DFT results

ScAgCaTe3 [#12]
functional: r2SCAN+rVV10
elastic constant C11: 80.2 GPa
elastic constant C12: 27.9 GPa
elastic constant C13: 37.7 GPa
elastic constant C22: 88.1 GPa
elastic constant C23: 34.6 GPa
elastic constant C33: 72.9 GPa

RuPS [#14]
functional: r2SCAN
elastic constant C11: 373 GPa
elastic constant C12: 78.0 GPa
elastic constant C13: 84.2 GPa
elastic constant C22: 443 GPa
elastic constant C23: 70.9 GPa
elastic constant C33: 385 GPa

ThCaRb2Se4 [#10]
functional: r2SCAN+rVV10
elastic constant C44: 24.1 GPa
elastic constant C55: 23.1 GPa
elastic constant C66: 23.4 GPa
elastic constant C15: -9.3 GPa
elastic constant C25: 9.2 GPa
elastic constant C35: -0.7 GPa

PrMgNi4H4 [Pmn21]
functional: r2SCAN
elastic constant C44: 59.8 GPa
elastic constant C55: 58.4 GPa
elastic constant C66: 41.8 GPa

InAu2Y [#194]
functional: r2SCAN
elastic constant C11: 160 GPa
elastic constant C12: 90.1 GPa
elastic constant C13: 66.8 GPa
elastic constant C33: 164 GPa
elastic constant C44: 36.8 GPa

Au2CoLa4 [#12]
functional: r2SCAN
elastic constant C11: 47.0 GPa
elastic constant C12: 37.0 GPa
elastic constant C13: 42.8 GPa
elastic constant C22: 75.5 GPa
elastic constant C23: 42.5 GPa
elastic constant C33: 62.8 GPa

PtPd4MnP [#123]
functional: r2SCAN
elastic constant C11: 253 GPa
elastic constant C12: 170 GPa
elastic constant C13: 128 GPa
elastic constant C33: 279 GPa
elastic constant C44: 61.2 GPa
elastic constant C66: 108 GPa

YFe2O4 [P-1]
functional: r2SCAN+U
elastic constant C11: 234 GPa
elastic constant C12: 123 GPa
elastic constant C13: 124 GPa
elastic constant C22: 242 GPa
elastic constant C23: 120 GPa
elastic constant C33: 211 GPa

IrTb6Br10 [#2]
functional: r2SCAN+rVV10
elastic constant C24: 0.9 GPa
elastic constant C25: -1.0 GPa
elastic constant C26: -7.9 GPa
elastic constant C34: -10.2 GPa
elastic constant C35: -6.4 GPa
elastic constant C36: 1.1 GPa

Heusler CrRu2Ge
functional: r2SCAN
elastic constant C11: 429 GPa
elastic constant C12: 164 GPa
elastic constant C44: 160 GPa

Ga2InPt [#63]
functional: r2SCAN
elastic constant C44: 48.7 GPa
elastic constant C55: 67.6 GPa
elastic constant C66: 25.9 GPa

AuYBaTe3 [#11]
functional: r2SCAN+rVV10
elastic constant C11: 44.2 GPa
elastic constant C12: 26.0 GPa
elastic constant C13: 31.7 GPa
elastic constant C22: 81.4 GPa
elastic constant C23: 25.3 GPa
elastic constant C33: 62.8 GPa